| compound | space group | method | sizes of the largest moments within atomic spheres (V) [μB] | sizes of the largest moments within atomic spheres (O) [μB] |
|---|---|---|---|---|
| C10H8AgN2O10V4 | P-1 | HSE06 hybrid DFT | 0.28 | 0.10 |